## Y<sub>2</sub>Sc<sub>3</sub> [I4/mmm]
PBEsol results
remark: without LO-TO splitting
maximum zone-center phonon frequency (no LO-TO splitting): 194 cm-1

## Mn<sub>2</sub>FeSn [F-43m], neutral point defect Mn<sub>Fe</sub>, supercell size: 32 atoms
PBEsol results
remark: doubtful
mean outward NN displacement Δr around the defect: 0.022 Å
displacement d<sub>max</sub> of the most displaced host atom: 0.024 Å

## KAuCdSe<sub>2</sub> [P-1], point defect Ba<sub>K</sub>, site fraction 1/6
HSE06 results
remark: doubtful: it includes the strain energy of another functional's geometry
substitution energy E<sub>sub</sub>: -0.1 eV

## Ti<sub>2</sub>Sn [P6<sub>3</sub>/mmc], point defect Ca<sub>Sn</sub>, site fraction 1/12
r2SCAN results
substitution energy E<sub>sub</sub>: 3.7 eV

## NaLiTe [P-62m]
r2SCAN+D4 results
E<sub>f</sub>: -1.1 eV/atom

## In<sub>8</sub>As<sub>7</sub>Sb [I-42m], point defect Zn<sub>In</sub> (next to 3 As and 1 Sb), site fraction 1/16
PBEsol results
calculated energy gap between occupied and unoccupied states: 0.000 eV

## Sc<sub>3</sub>RhIn<sub>3</sub>Sn<sub>2</sub> (10-10) [P-62m], 6.3 Å thin film
PET-OMAD-S (machine-learned potential) results
surface energy σ: 0.9 J m-2

## pyrite-type PdN<sub>2</sub> (001), 4.8 Å thin film
PBEsol results
mean nearest-neighbour distance: 1.497 Å
slab thickness d between the centres of the outermost atoms: 3.674 Å
minimum interatomic distance: 1.226 Å

## Zn<sub>3</sub>Sn<sub>2</sub>O<sub>7</sub> [Cmc2<sub>1</sub>]
PBEsol results
calculated max. energy gap near E<sub>F</sub>: 1.166 eV
calculated energy gap between occupied and unoccupied states: 1.166 eV

## Ca<sub>2</sub>RhF<sub>8</sub> (100) [C2/m], 9.0 Å thin film
HSE06 results
ionization potential (IP): 7.2 eV

## Nb<sub>2</sub>Pt, (101) thin film, around 12 angstroms thick, outermost niobium swapped out for tantalum
r2SCAN results
electronic density of states near the Fermi level (within about 0.2 eV): 1.000 states/eV per atom

## Ti<sub>5</sub>Ni<sub>3</sub> (110) [P4/mmm], 8.4 Å thin film
r2SCAN+rVV10 results
work function: 4.1 eV

## NiCuTe [F-43m], (110) surface, 8.2 Å film
PBEsol results
calculated VBM–CBM gap: 0.0 eV

## Bi5SbS4Te5 [P3m1], N substituting for S (site 1 of 4), 1 in 12
LDA results
calculated max. energy gap near E<sub>F</sub>: 0.522 eV
calculated energy gap between occupied and unoccupied states: 0.000 eV

## RbGeO<sub>6</sub>I [P312]
HISS+SOC results
calculated max. energy gap near E<sub>F</sub>: 5.722 eV
calculated energy gap between occupied and unoccupied states: 5.722 eV

## ScAgSn2Se4 [P2/m], Au substituting for Ag, 1 in 4
r2SCAN results
remark: doubtful: the cells may differ in a second way, such as a distortion that only some of them made, so their differences needn't come from the stated change
a-axis lattice constant: 7.278 Å
unit-cell parameter b: 4.057 Å
unit-cell edge length c: 7.321 Å
mean dopant-site bond length (CN = 6): 2.921 Å
ΔV/V (per-atom volumes): 2.510 %

## Ta<sub>2</sub>W<sub>3</sub>C<sub>5</sub> [Cm]
PBEsol results
electronic density of states near the Fermi level (within about 0.4 eV): 0.494 states/eV per atom

## reidite (ZrSiO4) [I41/a], Ag substituting for Si, 1 in 4
TM results
total magnetization of the cell: 1 μ_B
highest spin magnetic moment among all atomic sites: 0.276 μ_B

## Cd2Zn3S2Se3 [Cm], neutral S-on-Se antisite (next to 4 Zn), 30-atom cell
r2SCAN results
mean outward NN displacement Δr around the defect: -0.086 Å
displacement d<sub>max</sub> of the most displaced host atom: 0.090 Å

## WMoCrC<sub>3</sub> [P3m1]
HSEsol results
calculated VBM–CBM gap: 0.0 eV

## Tl<sub>2</sub>MnCl<sub>6</sub> [Fm-3m]
PBEsol results
mean atomic volume: 24 Å³/atom

## Hf3Zr2C5 [I4/mmm]
vdW-DF3-opt1 results
electronic density of states near the Fermi level (within about 0.2 eV): 0.140 states/eV per atom

## In<sub>4</sub>NP<sub>2</sub>As [Pmm2], point defect Te<sub>P</sub>, site fraction 1/8
HSE06 results
electronic density of states near the Fermi level (within about 0.4 eV): 0.090 states/eV per atom

## SrSeO<sub>4</sub> (001) [I4<sub>1</sub>/a], 9.1 Å thin film
HSE03 results
calculated direct gap E<sub>g</sub>,dir: 5.510 eV

## Co2NiSi3, (11-20) film, about 8 Å thick ({110} on the underlying cubic axes)
r2SCAN results
electronic density of states near the Fermi level (within about 0.2 eV): 0.638 states/eV per atom

## TiVMoCo (110) [F-43m], 8.4 Å thin film
HSE06 results
electronic density of states near the Fermi level (within about 0.2 eV): 0.554 states/eV per atom

## MgZrSb, (001) thin film, ca. 7 Å thick, in the ordered crystal's own setting
HSE06 results
remark: doubtful
work function: 3.4 eV

## Hf<sub>6</sub>ReW<sub>2</sub>Pt<sub>3</sub> [Cmmm]
r2SCAN results
S-wave velocity of the polycrystalline material: 2.019 km s⁻¹
elastic-constant Debye temperature T<sub>D</sub>: 257.8 K

## BaPd<sub>2</sub>PSb [Fmmm], point defect S<sub>P</sub>, site fraction 1/6
PBEsol results
electronic density of states near the Fermi level (within about 0.4 eV): 0.423 states/eV per atom

## YScIr [Pnma], (001) surface, 17.1 Å film
HSE06 results
calculated VBM–CBM gap: 0.0 eV

## AgCuSb [P4/nmm], point defect As<sub>Sb</sub>, site fraction 1/8
r2SCAN results
substitution energy E<sub>sub</sub>: 0.1 eV

## Cd<sub>5</sub>ZnSeTe<sub>5</sub> [Cm]
HSE06 results
calculated max. energy gap near E<sub>F</sub>: 1.292 eV
calculated energy gap between occupied and unoccupied states: 1.292 eV